Calculations on O2S3Sb3 (space group I4/mmm) (ε_biax = -3% in the (001) plane) with rev-vdW-DF2 yield an energy relative to the unstrained cell of 23.92 meV/atom and a mean in-plane stress, positive in tension of -6.738 GPa.